Simulation summary

Compound; Case; Functional; Remark; Ru 3d5/2 XPS peak position on a Fermi-referenced binding-energy scale calibrated with one measured line [eV]; Ru 3d5/2 BE shift from the substrate signal [eV]
bare (0001)-oriented ruthenium surface; "surface Ru atom (bonded to 9 Ru, and to S of the adsorbate; 0.1 Å above the adsorbate-free surface's top heavy atom; one of 2 alike) beside intact adsorbed H2S, adsorption density 0.99 nm⁻²"; PBEsol ΔSCF on r2SCAN+rVV10 geometries; at best metastable, as a reacted form is lower; 279.76; -0.24